Computed values

Q: What does HSE06 give for Mn_{Zr} in orthorhombic perovskite PbZrO3 (space group Pbam, orthorhombic)?
A: The nearest-neighbor Mn-O distance (charge state +3) is 1.84 angstrom, the magnitude of the Mn displacement from its lattice site for defect charge +3 is 0.15 angstrom, the nearest-neighbor Mn-O distance (charge state 0) is 1.89 angstrom, the magnitude of the Mn displacement from its lattice site for defect charge 0 is 0.05 angstrom, the nearest-neighbor Mn-O distance (charge state -1) is 1.94 angstrom and the magnitude of the Mn displacement from its lattice site for defect charge -1 is 0.03 angstrom.

Task: estimate the HSE06 result for Mn_{Nb} in ferroelectric LiNbO3 (space group R3c, rhombohedral).
Answer: nearest-neighbor Mn-O distance (charge state -1) 1.84 angstrom, magnitude of the Mn displacement from its lattice site for defect charge -1 0.05 angstrom, nearest-neighbor Mn-O distance (charge state -2) 1.87 angstrom, magnitude of the Mn displacement from its lattice site for defect charge -2 0.08 angstrom, nearest-neighbor Mn-O distance (charge state -3) 2.07 angstrom and magnitude of the Mn displacement from its lattice site for defect charge -3 0.05 angstrom